Formula & System & Functional & Remark & Harmonic vibrational frequency [1/cm] \\
\hline
hydroxylated (101) face of α-cristobalite SiO$_2$ with 4.9 OH nm⁻² present as single silanols & band of the umbrella of CH3 bonded to C (one mode per cell) at the reacting site after the step Hf-O-H* + ZnEt2 → Hf-O-ZnEt* + C2H6 (earlier: HfCl4 binds at O-H and loses Cl as HCl, then H2O replaces the grafted group's Cl with OH, releasing HCl (three times)), 1.6 nm² surface cell & rev-vdW-DF2 & such values missed their lab check in r2SCAN+rVV10; the product may have lower forms & 1359 \\